DFT results

Q: What does r2SCAN+rVV10 give for a surface Ir atom (bonded to 9 Ir, and to O of the adsorbate; level with the adsorbate-free surface's top heavy atom) beside intact adsorbed COS on bare Ir(111) (coverage 0.98 per nm²) (remark: at best metastable, as a reacted form is lower)?
A: The shortest bond length Ir-Ir is 2.64 Å, the longest bond length Ir-Ir is 2.79 Å and the bond length Ir-O (to the adsorbate) is 2.26 Å.